PF3 in Cm | HSE06+D3 | net magnetic moment μ 0.00 μB/atom
BeScAlO$_{4}$ in Pnma, #62, spin-restricted | r2SCAN+U | average volume per atom 9.4 A^3/atom